Simulation summary

LiB in P63/mmc by DFT-r2SCAN -> cell volume per atom 10.9 Å^3/atom
CrWF6 in R-3 by DFT-r2SCAN -> maximum local magnetic moment 2.64 Bohr magnetons, volume magnetization μ0M 0.69 T, lowest energy among non-FM spin configurations, referenced to FM 15 meV per magnetic atom
Tl3SbTe4 in I-43m by r²SCAN+rVV10 -> cell volume per atom 34.4 Å^3/atom
RhPdIn2 in P4/mmm by DFT-r2SCAN -> cell volume per atom 16.9 Å^3/atom